Computed values

| crystal | symmetry | system | method | remark | result |
|---|---|---|---|---|---|
| (100) Ga3Se4 surface | No. 215 | - | RPBE | relaxed again to a volume 11% larger than its try's | RPBE adsorption energy of H 0.70 eV; adsorption energy of OH calculated with the RPBE functional 0.47 eV; RPBE adsorption energy of H relative to that of OH 0.22 eV |
| Pt3Se4 | R-3m | (0001) surface | RPBE | - | RPBE adsorption energy of H 0.49 eV; adsorption energy of OOH calculated with the RPBE functional 4.476 eV; RPBE adsorption energy of H relative to that of OOH -3.99 eV |
| LaYO2(O2) | No. 8 | (010) surface plane | RPBE | - | RPBE adsorption energy of H -1.12 eV |
| Pd4Se | P-421c | (112) surface, slab: large | RPBE | - | RPBE adsorption energy of H -0.39 eV; RPBE adsorption energy of S -1.21 eV; ΔE_H* − ΔE_S* (RPBE) 0.82 eV |